We ran HSEsol on In<sub>2</sub>B<sub>2</sub>NAs<sub>3</sub> [Amm2, #38] (at p = 3 GPa) and found that its calculated VBM–CBM gap is 0.0 eV.

We ran LDA on potassium lutetium sulfide [R-3m, #166] and found that its harmonic mean of the directional hole effective masses is 0.461 m_0.

When Ba<sub>2</sub>CuInO<sub>3</sub>S [P4/nmm, #129] is calculated with r²SCAN, the formation energy is -2.1 eV/atom.

We ran r²SCAN on AgZnGaS<sub>3</sub> [Cm, #8] (+2% (001) biaxial strain, out-of-plane dimension fixed) and found that its electron effective mass m* is 0.18 m_0.

When ε-titanium(II) oxide is calculated with HSE12s, the calculated VBM–CBM gap is 0.0 eV.

We ran SOGGA11 on Cu<sub>4</sub>NiAl<sub>5</sub> [P4/mmm, #123] and found that its DOS within ~0.2 eV of E<sub>F</sub> is 0.246 states/eV per atom.

When CaMgSb [I4/mmm, #139] is calculated with MACE-MPA-0 (machine-learned potential), the formation energy is -0.7 eV/atom.

We ran GGA-PBEsol on Fe<sub>3</sub>Cd [Pm-3n, #223] and found that its DOS within ~0.2 eV of E<sub>F</sub> is 0.942 states/eV per atom, its spin polarisation near the Fermi level is -60.62 % and its largest local magnetic moment (spin contribution) is 2.426 Bohr magnetons.